Crystal, Case, Functional, Remark, Result
gas-phase dissociation Cu(acac)(CO)⁺ → Cu(CO) + acac⁺ (rearranged), acac: acetylacetonato, ωB97M-V//ωB97X-D3(BJ), not checked against measurements, E_diss at 0 K 4.91 eV
amorphous SiO2 with 4.1 OH per nm², "reaction Ru(tmm)(CO)3 → Ru(tmm)(CO)2* + CO (Ru(tmm)(CO)3 = tricarbonyl(trimethylenemethane)ruthenium) at a full inhibitor layer of trimethoxy(phenyl)silane (bound by SiPh(OMe)3 + H* → SiC8H11O2* + CH4O; 2.1 per nm²), 1.45 nm² cell, gas at 10 Pa", transition-state theory on HSE06-D3(BJ)//r²SCAN+rVV10, not checked against measurements; one patch of a glass that a learned potential made; the slab has a lower form; with estimated vibrations, base-10 logarithm of the unimolecular rate constant from the adsorbed state in s⁻¹ at 250 °C -13.7
decomposition of adsorbed CCHCHCHC to adsorbed CHCHC and adsorbed CHC on the Rh(211) surface, -, harmonic transition-state theory on RPBE//rev-vdW-DF2, -, log10 k_f(200 °C) in s⁻¹ 0.9; log10 k_f(300 °C) in s⁻¹ 3.0; log10 k_f(400 °C) in s⁻¹ 4.6; base-10 logarithm of the per-site reverse rate constant in s⁻¹ at 300 °C and unit coverages 1.2
SiN* → N* + Si* on the Si-terminated (101̄2) surface of TaSi₂, -, RPBE//rev-vdW-DF2, -, activation barrier relative to the adsorbed reactant 0.99 eV
aqueous species Sr(NH₃)(H₂O)₈²⁺, "tricapped trigonal prismatic, singlet", B3LYP-D4/C-PCM with 12 explicit outer waters, -, average Sr–N distance for coordinated ammonia 2.724 Å; mean Sr–O(H2O) bond length 2.740 Å; number of H-bonds donated by the solute to the outer waters 14; number of solute–outer water hydrogen bonds with the solute as acceptor 5
baddeleyite-type HfO₂, "Bᵢ migration, path: the lowest for long-range travel along one line, charge +3", DFT (PBEsol), not checked against measurements, diffusion barrier 0.53 eV
am-InGaZnO₄, "O atom (neighbours Ga at 1.91 Å (which has 5 O), Zn at 1.99 Å (4 O), In at 2.01 Å (5 O)), defect-free, quenched sample 2, 1 eV broadening, energy scale calibrated to ZnO's measured peak", r²SCAN with half a core hole, such values missed their lab check; a learned potential made the glass, "onset energy of the oxygen K-edge NEXAFS spectrum at the 0.25 Mb level 531.31 eV; E_centroid (O K-edge XAS, 528–548 eV) 538.59 eV; O K-edge XAS peak position (1st of 2 peaks) 536.0 eV; hν at the 2nd of 2 O K-edge absorption maxima 542.8 eV"
reaction Ti(CH2)(CH3)Cp2* → Ti(CH3)Cp2* + CH2* on Si-terminated C54-TiSi2(111), -, RPBE//rev-vdW-DF2, -, activation barrier relative to the adsorbed reactant 0.81 eV